Simulation summary

With r2SCAN ΔSCF on r2SCAN+rVV10 geometries, we obtain for a Si atom (in SiH3; bonded to 3 H, and to O of the surface) of reacted SiH4 (split into SiH3 (on O) and H (on Si)) on dried amorphous SiO2 substrate with exposed, strained silicon sites and 1.4 × 10¹⁴ free OH groups per cm² (coverage 0.69 per nm²) (remark: not checked against measurements; one small patch, and a learned potential made the glass; the surface is metastable, as it has a lower form; other products may be lower) a Si 2p3/2 CLS relative to Si coordinated to 4 H in an isolated SiH4 molecule of 0.61 eV, an initial-state term of ΔEB(Si 2p3/2) relative to Si attached to 4 H in SiH4 gas of 1.47 eV and an electronic relaxation part of the silicon 2p3/2 XPS shift, referenced to Si attached to 4 H in SiH4 vapour of -0.86 eV.